Computed values

## bare W(110), W atom (in F3W; bonded to 3 F, and to 2 W of the surface) of the adsorbed product of the step WF4* → WF3* + F* (earlier: WF6 dissociates at its bond to F, then the fragment gives F to the face), coverage 0.88 per nm²
r²SCAN on r²SCAN+rVV10 geometries results
remark: the product may have lower forms
ground-state partial charge on W from Bader analysis: 1.25 e
Bader charge on core-ionised W, counting the hole's positive charge: 0.79 e
adsorbate's uptake of Bader electrons in response to core ionisation (overstates the charge transfer): 1.37